Computed values

At the r²SCAN level, a Ge–In defect pair (GeGa–InGa) in β-Ga2O3 (charge +1, on the Ga site with 4 O at 1.84 to 1.87 Å and the Ga site with 6 O at 1.94 to 2.07 Å, atom: In with 6 O at 2.08 to 2.19 Å, part of the defect) shows a Bader charge of In (ground state) of 1.98 e. According to r²SCAN, In on Pd's site in Pd2Si (P-62m) (the lowest of the inequivalent sites) has a Bader charge of In of 0.79 e, a magnetic moment of In of 0 μB, a relaxation volume of 7.2 Å³, a shortest In-Pd distance of 2.73 Å and a shortest In-Si distance of 2.80 Å. At the r²SCAN level, a Be-on-Ga substitution (BeGa) in CuAu-type In0.5Ga0.5As (In and Ga in alternate (001) planes (the real alloy is mostly random), charge -1, atom: In with 4 As at 2.61 to 2.64 Å, 4.1 Å from the defect) shows a Bader charge of In (ground state) of 0.70 e and a change in the Bader charge of In (from the perfect crystal) of -0.01 e. According to r²SCAN on r²SCAN+rVV10 geometries, an In atom (in C2H6In; bonded to 2 C, and to 2 Ge of the surface) of the adsorbed product of the step InMe3 → InMe2* + Me* on bare Ge(100), with buckled dimers (p(2×2)) (coverage 0.78 per nm²) (remark: the product may have lower forms) has a Bader charge of In (ground state) of 1.00 e, a Bader charge of In (with the core hole, counting its charge) of 1.15 e and an adsorbate's gain of Bader electrons with the core hole (which overstates the charge transfer) of 0.60. According to r²SCAN, vacancy-assisted In migration in ScAl (Pm-3m) (replacing aluminum, with an aluminum-site vacancy as its partner) has a Bader charge of In (at the transition state) of -1.45 e, a magnetic moment of In (at the transition state) of 0 μB, a relaxation volume (at the transition state) of 15.3 Å³, a shortest In-Sc distance (at the transition state) of 2.96 Å and a shortest In-Al distance (at the transition state) of 3.21 Å. According to r²SCAN, Os on In's site in zinc-blende InP (F-43m) (charge +1, atom: In with 4 P at 2.55 to 2.64 Å, 4.1 Å from the defect) has a Bader charge of In (ground state) of 0.81 e and a change in the Bader charge of In (from the perfect crystal) of -0.01 e. At the r²SCAN on r²SCAN+rVV10 geometries level, an In atom (bonded to 3 C, and to N of the surface) of intact adsorbed InMe3 on AlN(10-10), with one NH2 on each top Al and one H on each top N (coverage 1.08 per nm²) shows a Bader charge of In (ground state) of 1.25 e, a Bader charge of In (with the core hole, counting its charge) of 1.61 e and an adsorbate's gain of Bader electrons with the core hole (which overstates the charge transfer) of 0.16. According to r²SCAN, In migration by the vacancy mechanism in NbAl3 (I4/mmm) (on Al's site, paired with a vacancy of Al) has a Bader charge of In (in the lowest state) of -0.83 e, a magnetic moment of In (in the lowest state) of 0 μB, a relaxation volume (in the lowest state) of 3.9 Å³, a shortest In-Al distance (in the lowest state) of 2.72 Å and a shortest In-Nb distance (in the lowest state) of 2.89 Å.